{"compound": "Hf6FeAs2", "space_group": "P-62m", "method": "r2SCAN", "mean Bader basin volume (Hf) [Å³]": 16.8, "mean Bader basin volume (Fe) [Å³]": 19.7, "mean Bader basin volume (As) [Å³]": 24.0}
{"compound": "tetragonal Ca2AgGa3Ge4", "space_group": "#115", "method": "r2SCAN", "density [g/cm³]": 5.50}
{"compound": "tetragonal Mn2CrF6", "space_group": "#136", "method": "r2SCAN+U", "mean electron mass [m_e]": 1.70}
{"compound": "monoclinic C4H8CuN2O6", "space_group": "#14", "method": "r2SCAN+U+rVV10", "mean Bader basin volume (N) [Å³]": 18.7, "mean Bader basin volume (H) [Å³]": 4.6, "mean Bader basin volume (Cu) [Å³]": 9.1, "mean Bader basin volume (C) [Å³]": 6.6, "mean Bader basin volume (O) [Å³]": 16.0}